Computed values

Q: What does Eliashberg theory (on r2SCAN's linear response, with PBEsol's spin-orbit correction) give for Sc2SbS (R-3m, No. 166) (spin-orbit: if heavy)?
A: The clean-limit coherence length (r2SCAN, with any SOC correction) is 618 nm and the λ⟨ω²⟩ (r2SCAN, with any SOC correction) is 216 meV².

Q: What does Eliashberg theory (on r2SCAN's linear response, with PBEsol's spin-orbit correction) give for Y3SbSe2 (P-3m1, No. 164) (spin-orbit: if heavy)?
A: The clean-limit coherence length (r2SCAN, with any SOC correction) is 462 nm and the λ⟨ω²⟩ (r2SCAN, with any SOC correction) is 105 meV².

Task: estimate the Eliashberg theory (on r2SCAN's linear response, with PBEsol's spin-orbit correction) result for Lu3PtAl3Ge2 (P-62m, No. 189).
Answer: clean-limit coherence length (r2SCAN, with any SOC correction) 136 nm, λ⟨ω²⟩ (r2SCAN, with any SOC correction) 249 meV² and logarithmic moment ω_log of the Eliashberg spectral function at the r2SCAN level, after any spin-orbit correction 15.4 meV

Q: What does Eliashberg theory (on r2SCAN's linear response, with PBEsol's spin-orbit correction) give for tetragonal WB?
A: The clean-limit coherence length (r2SCAN, with any SOC correction) is 477 nm, the λ⟨ω²⟩ (r2SCAN, with any SOC correction) is 656 meV² and the ω_log is 24.6 meV.

Task: estimate the Eliashberg theory (on r2SCAN's linear response, with PBEsol's spin-orbit correction) result for ordered Ta0.6Nb0.4 (I4/mmm, No. 139).
Answer: clean-limit coherence length (r2SCAN, with any SOC correction) 28 nm, λ⟨ω²⟩ (r2SCAN, with any SOC correction) 264 meV² and logarithmic moment ω_log of the Eliashberg spectral function at the r2SCAN level, after any spin-orbit correction 12.9 meV

Task: estimate the Eliashberg theory (on r2SCAN's linear response, with PBEsol's spin-orbit correction) result for MgHf3N4 (I4/mmm, No. 139) (spin-orbit: if heavy).
Answer: clean-limit coherence length (r2SCAN, with any SOC correction) 208 nm, relative width of the superconducting gap distribution on the Fermi surface in r2SCAN, with any spin-orbit coupling correction 28 % and λ⟨ω²⟩ (r2SCAN, with any SOC correction) 953 meV²

Q: What does Eliashberg theory (on r2SCAN's linear response, with PBEsol's spin-orbit correction) give for Zr3Ta2C5 (R-3m)?
A: The clean-limit coherence length (r2SCAN, with any SOC correction) is 160 nm, the λ⟨ω²⟩ (r2SCAN, with any SOC correction) is 1209 meV² and the logarithmic moment ω_log of the Eliashberg spectral function at the r2SCAN level, after any spin-orbit correction is 30.4 meV.

Task: estimate the Eliashberg theory (on r2SCAN's linear response, with PBEsol's spin-orbit correction) result for Ta5N6 (P63/mcm).
Answer: clean-limit coherence length (r2SCAN, with any SOC correction) 9 nm, λ⟨ω²⟩ (r2SCAN, with any SOC correction) 1553 meV² and logarithmic moment ω_log of the Eliashberg spectral function at the r2SCAN level, after any spin-orbit correction 20.8 meV